Within RPBE, a (110)-cut slab of aluminium antimonide (about 9 Å thick, with As for the outermost Sb) is found to have an electron affinity of 3.93 eV.

Within DFT-HSE06, a (100) slab of As1 Ga3 Sb2 [I4̄m2] (6.3 Å film) is found to have an electron affinity of 4.49 eV.

An isolated sheet of Al2 Ge2 S5 [P3̄m1] (1 layer) was studied in DFT-r2SCAN, where its electron affinity equals 5.38 eV.

Within HSE06@PBE, a (100) slab of ordered GaP₀.₄As₀.₆ [Imm2] (7.9 Å film) is found to have an electron affinity of 3.73 eV.

Within DFT-PBEsol, a (001) slab of rutile germanium(IV) oxide [P4₂/mnm] (4.3 Å film) is found to have an electron affinity of 6.34 eV.

A (112̄0) slab of Al3 As1 N1 P1 [P3m1] (5.5 Å film) was studied in DFT (LDA), where its electron affinity equals 4.77 eV.

Within revPBE, a (112̄0) slab of K1 S2 Y1 [R3̄m] (4.1 Å film) is found to have an electron affinity of 2.06 eV.

A (112̄0) slab of bismuth antimonide [R3m] (9.0 Å film) was studied in DFT-PBE, where its electron affinity equals 4.21 eV.

Within RPBE, the (100) surface of Ge2Si [Pmn21] (7.8 Å film, hydrogen-capped) is found to have an electron affinity of 3.21 eV.

Within DFT-r2SCAN, a (010) slab of monoclinic caustic soda (6.8 Å film) is found to have an electron affinity of 1.11 eV.

Within DFT-PBEsol, a (112̄0) slab of lanthanum lutetium oxide [P3m1] (5.6 Å film) is found to have an electron affinity of 1.38 eV.

Within DFT-HSE06, a (112̄0) slab of CuPt-ordered In₀.₅Al₀.₅P [R3m] (6.1 Å film) is found to have an electron affinity of 4.61 eV.